Calculated properties

Formula; Symmetry; System; Functional; Remark; Result
monoclinic Ag3 Ni1 Pd2 Sn2; #6; Au replacing Pd (Au(Pd)) (site 2 of 2), 1 in 8; MACE-MPA-0 (machine-learned potential); -; substitution energy 0.47 eV
Ta2W2MoS10; Cm; sheet, 2 layers; HSE06+D3(BJ); doubtful; calculated lowest direct band-gap energy E_dir 0.404 eV
monoclinic zirconium ditelluride; #12; (010) slab, 5.8 Å film; r2SCAN; -; electron work function 4.56 eV
hexagonal Ga3 Nb2 Pt1; #194; (10-10) slab, 13.4 Å film; PBEsol; -; electron work function 4.15 eV
hexagonal Co9 Fe1; #187; -; r2SCAN; -; "DOS within ~0.4 eV of EF 0.787 states/eV per atom; spin polarization around the Fermi energy -67.98 %; maximum site-projected spin moment 2.845 Bohr magnetons"
KSr2BiO5; Immm; -; PBEsol; -; "Hill shear modulus 40.05 GPa; Young's modulus (Voigt–Reuss–Hill average) 103.8 GPa; isotropic Poisson ratio (VRH) 0.296; aggregate compressional wave velocity VP 5.007 km s⁻¹; transverse sound velocity vt of the polycrystalline aggregate 2.694 km s⁻¹; Debye characteristic temperature from elastic data 349.4 K"
tetragonal Ag1 Cd2 In1 Se4; #121; Au replacing Ag (Au(Ag)), 1 in 4; r2SCAN; -; "lattice parameter a 6.143 Å; lattice parameter c 12.05 Å; doped-site bond distance d_avg, averaged over the 4 nearest neighbours 2.630 Å; change in average atomic volume -0.176 %"
Hf2IrCo2; P4/mbm; (100) surface, 9.9 Å film; LDA; -; calculated energy gap 0.00 eV
trigonal ordered In0.625Ga0.375Se0.625S0.375; #156; Sb replacing S (Sb(S)) (site 1 of 3), 1 in 9; LDA; -; calculated energy of the lowest unoccupied state relative to the highest occupied state 0.000 eV
trigonal Ag8 Cu1; #164; neutral Cu vacancy (V(Cu)), 36-atom cell, Ag-rich; r2SCAN; -; formation energy E_f 0.96 eV
tetragonal Mg1 Pd8; #139; (100) slab, 4.1 Å film; PET-OMAD-S (machine-learned potential); -; surface energy 1.93 J/m²
monoclinic Cl1 O2 Sb1 Sr1; #11; (010) slab, 12.5 Å film; r2SCAN; -; electron affinity 1.88 eV
trigonal Ba1 Bi2 Sr2; #164; -; PBEsol; -; "elastic constant C33 24.19 GPa; elastic constant C44 19.16 GPa; ω_max(Γ) of the simulation cell 113.1 cm^-1; mixing energy relative to Sr3Bi2 and Ba3Bi2 in the P-3m1 structure -9.696 meV/atom; isotropic Poisson ratio (VRH) 0.289; aggregate compressional wave velocity VP 2.716 km s⁻¹"
orthorhombic Ca2 Se4 Sn1; #65; neutral Se-on-Sn antisite defect (Se(Sn)), 28-atom cell; r2SCAN; -; "mean radial displacement of the defect's first coordination shell (positive outward) -0.036 Å; largest displacement magnitude among host-lattice atoms 0.051 Å"
triclinic Bi1 Cl6 Cu2 K1; #2; -; DSH; -; "calculated width of the largest electronic gap close to EF 5.316 eV; calculated energy of the lowest unoccupied state relative to the highest occupied state 5.316 eV"
cubic Ga7 Ni3; #229; neutral Ni interstitial (Ni(i)), 40-atom cell, Ga-rich; r2SCAN+rVV10; -; formation energy E_f 1.53 eV